[r2SCAN+rVV10] YSiTe₃ (space group P3̄1m): V/N = 33 Å³/atom
[DFT-HSE06] Al2GeTe (space group I-42d): V/N = 27 Å³/atom